{"compound": "bilayer with Mo₀.₅W₀.₅Te₂ on top of GaTe", "method": "r2SCAN+rVV10 with HSE06 band edges", "conduction band step from the bottom layer to the top layer [eV]": -0.0865}
{"compound": "InSb(110)/InGaP₂(112) [zincblende (110)] interface", "method": "r2SCAN+rVV10 with HSE06 band edges", "valence band step from the substrate to the film [eV]": 0.698, "conduction band step from the substrate to the film [eV]": -0.994}
{"compound": "I41/amd YVO4(110) on Pmn21 Cu2CdSiS4(110)", "method": "r2SCAN+rVV10", "ideal work of separation (W_sep) [J m-2]": 0.576, "smallest cross-interface atomic separation [Å]": 2.14, "interface dipole potential [eV]": -0.138}
{"compound": "bilayer with CaFI on top of SnS₂", "method": "HSE06 with r2SCAN's spin-orbit shift", "theoretical energy gap of the bottom layer [eV]": 2.46, "theoretical energy gap of the top layer [eV]": 5.25}
{"compound": "Zn₄SeS₃", "space_group": "R3m, #160", "method": "r2SCAN", "bulk elastic modulus [GPa]": 75}
{"compound": "Bi2Te2S on SnS2", "method": "r2SCAN+rVV10 with HSE06 band edges", "remark": "this method failed a lab check: barrier for holes", "valence band step from the top layer to the bottom layer [eV]": -1.65}
{"compound": "KN₃(001)/BaSnO₃(100) interface", "method": "r2SCAN+rVV10 with HSE06 band edges", "valence band step from the substrate to the film [eV]": 1.64, "conduction band step from the substrate to the film [eV]": 4.58}
{"compound": "Ti₈W₇", "space_group": "P4₂/mnm, #136", "system": "(201)-oriented surface", "method": "r2SCAN", "surface energy per unit area [J m-2]": 2.6}
{"compound": "ZrS₃(001)/YNiSb(110) interface", "method": "r2SCAN+rVV10 with HSE06 band edges", "valence band step from the substrate to the film [eV]": -1.46, "conduction band step from the substrate to the film [eV]": 0.109}
{"compound": "Li₂Se(110)/CuInSe₂(110) interface", "method": "r2SCAN+rVV10 with HSE06 band edges", "valence band step from the substrate to the film [eV]": -1.04, "conduction band step from the substrate to the film [eV]": 1.90}
{"compound": "amorphous SiO₂/HfO₂ gate stack with 50% Al–50% Th oxide dipole layer", "method": "r2SCAN", "remark": "a learned potential made the glass", "threshold-voltage change (ΔVTH) [V]": -0.228, "thickness increase [Å]": 2.53, "excess energy per cation over the crystalline oxide [eV]": 0.525}
{"compound": "InGaP₂(001) covered by Sr", "method": "r2SCAN with HSE06 band edges", "remark": "this method failed a lab check: a barrier's change between two contacts on one III–V crystal; this method failed a lab check: a barrier's change between two nitrides or other such compounds on Si or Ge", "φBn [eV]": 0.839, "φBp [eV]": 0.894}
{"compound": "C2/m TaAs2(20-1) on Fm-3m ZrN(100)", "method": "r2SCAN+rVV10", "ideal work of separation (W_sep) [J m-2]": 2.20, "smallest cross-interface atomic separation [Å]": 2.76, "work function difference (film minus the substrate) [eV]": 3.27}
{"compound": "hexagonal BN(0001)/Ba₅Sb₄(100) interface", "method": "r2SCAN+rVV10 with HSE06 band edges", "valence band step from the substrate to the film [eV]": -2.83, "conduction band step from the substrate to the film [eV]": 1.97}
{"compound": "Fm-3m TiN(100) on R-3 ZnSnF6(11-20)", "method": "r2SCAN+rVV10 with HSE06 band edges", "remark": "this method failed a lab check: a barrier's change between two metals on one substrate", "φBn [eV]": 0.362, "φBp [eV]": 5.96}
{"compound": "bilayer with PtTeS on top of SnSb₂Te₄", "method": "r2SCAN+rVV10 with HSE06 band edges", "remark": "unreliable, as it has next to no gap", "conduction band step from the bottom layer to the top layer [eV]": -0.249}